Simulation summary

Crystal	Case	Functional	Remark	Shift of the onset of the O K-edge absorption (relative to the same atom without the defect) [eV]	Shift of the centroid of the O K-edge absorption (relative to the same atom without the defect) [eV]
InGaZnO₄ (amorphous)	O atom (neighbours Ga at 1.85 Å (which has 4 O), In at 2.15 Å (6 O), In at 2.37 Å (4 O), In at 2.44 Å (4 O); 3.06 Å from the defect) at an O vacancy (charge 0; the missing O was bonded to 2 In and 1 Zn; nearest metals In at 1.7 Å, In at 2.0 Å, Zn at 2.6 Å, Ga at 3.4 Å and Ga at 3.7 Å)	r2SCAN with half a core hole	such values missed their lab check; a learned potential made the glass	-0.83	-0.06